DFT results

crystal  space group  method  remark  result
LiFeCr4O8  F-43m  r2SCAN+U  -  mean electron effective mass 12.00 m_e
EuO8P2Sn  C2/m  HSE  -  calculated least direct gap 2.02 eV
Co3Pd4  C2/m  r²SCAN  -  elastic constant (C46) 7.5 GPa
vacancy-ordered double perovskite Cl6Rb2Zr  -  r2SCAN+rVV10  -  field gradient Vzz (Rb) 0.00 ×10²¹ V/m²; field gradient Vzz (Zr) 0.00 ×10²¹ V/m²; field gradient Vzz (Cl) 3.80 ×10²¹ V/m²; field gradient's asymmetry (Cl) 0.00; quadrupole coupling size (Cl) 7.51 MHz; highest NQR line (Cl) 3.76 MHz
Zr5Co2Ni  I4/mcm  r²SCAN  -  states at the Fermi level per eV per atom of its element (Zr 4d) 1.07; states at the Fermi level per eV per atom of its element (Co 3d) 0.86; states at the Fermi level per eV per atom of its element (Ni 3d) 0.64
W3Ru3Pt2  Pmmm  r²SCAN  -  width of hyperbolic range 0.00 eV; mean interband ε2 from 800 to 2500 nm 66
Cr2Ga  I4/mmm  r²SCAN  -  log moment slope with log volume 1.62; hydrostatic bulk modulus 99.8 GPa
MgNiPdSn  F-43m  r²SCAN  -  volume 15.6 Å³/atom
Ba3Sb2  P-3m1  r2SCAN+rVV10  -  field gradient Vzz (Sb) -0.54 ×10²¹ V/m²; field gradient's asymmetry (Sb) 0.00; quadrupole coupling size (Sb) 7.09 MHz; highest NQR line (Sb) 2.13 MHz
Cl8Fe2KNi  C2/m  r2SCAN+U+rVV10  -  nearest neighbours (Fe–Cl) 2.22 Å; nearest neighbours (Ni–Cl) 2.37 Å; nearest neighbours (K–Cl) 3.15 Å
BaGe2Zn2  I4/mmm  r²SCAN  -  field gradient Vzz (Ba) 1.93 ×10²¹ V/m²; field gradient's asymmetry (Ba) 0.00; quadrupole coupling size (Ba) 11.0 MHz; highest NQR line (Ba) 5.52 MHz; field gradient Vzz (Zn) -2.28 ×10²¹ V/m²; field gradient's asymmetry (Zn) 0.00
Bi5VZr10  I422  r²SCAN  -  mean Bader charge (Zr) 0.86 e; mean Bader charge (V) -0.69 e; mean Bader charge (Bi) -1.58 e
CsF6LiRh  P312  r²SCAN  -  energy above hull 31 meV/atom; cohesive energy 3.86 eV/atom; density 3.76 g/cm³
SrLaRh2Al4  Amm2  r²SCAN  -  mean Bader basin volume (Sr) 19.1 Å³; mean Bader basin volume (La) 24.3 Å³; mean Bader basin volume (Rh) 33.7 Å³; mean Bader basin volume (Al) 14.6 Å³
C2K2Pd  P-3m1  r²SCAN  -  energy above hull 0.0 meV/atom; cohesive energy 4.27 eV/atom; density 2.91 g/cm³
Cl4Cs2CuLi  Fddd  r2SCAN + SOC  -  valence spin splitting 0.00 meV; valence spin splitting coefficient α 0.00 eV Å; conduction spin splitting 0.00 meV; conduction spin splitting coefficient α 0.00 eV Å
C40H24S2  P-1  r2SCAN+rVV10 shifted to the HSE06 gap  -  refractive index at long wavelengths 2.33; electronic permittivity 5.43; refractive index at 589 nm 1.39; birefringence at long wavelengths 1.141; birefringence at 589 nm 1.925; onset of direct absorption at 1 per μm 1.26 eV
Ca2RhCu3Ge4  P-4m2  r²SCAN  -  interband ε2 (0.5 eV) 56; interband ε2 (0.75 eV) 40; interband ε2 (1 eV) 36; interband ε2 (1.25 eV) 33; interband ε2 (1.5 eV) 20; interband ε2 (2 eV) 9.9
CaGaIrSn  Cmc2_1  r²SCAN  -  permittivity at 633 nm (ε1) -2.8; permittivity at 633 nm (ε2) 13
AgAu2Ge  Fm-3m  r²SCAN  -  mean Bader basin volume (Au) 19.9 Å³; mean Bader basin volume (Ag) 15.7 Å³; mean Bader basin volume (Ge) 15.6 Å³
InP2Pd7  I4/mmm  r²SCAN  metallic, and in good metals electrons carry most of the heat  bulk over shear modulus 3.46; longitudinal sound speed 4.84 km/s; transverse sound speed 2.21 km/s; mean sound speed 2.49 km/s; Debye temperature 298 K; minimum lattice thermal conductivity 0.83 W/(m K)
Cu2GaO4Sc  P-3m1  r²SCAN  -  quadrupole coupling size (Sc) 12.2 MHz; highest NQR line (Sc) 2.61 MHz; field gradient Vzz (Ga) 4.41 ×10²¹ V/m²; field gradient's asymmetry (Ga) 0.00; quadrupole coupling size (Ga) 18.2 MHz; highest NQR line (Ga) 9.12 MHz
HfRh8  I4/mmm  r²SCAN  -  states at the Fermi level per eV per atom of its element (Hf 5d) 0.26; states at the Fermi level per eV per atom of its element (Rh 4d) 1.14
Fe3Li3NiO8  R-3m  r2SCAN+U  -  electron mass (in the ab plane) 1.0 m_e; electron mass (along c) 2.2 m_e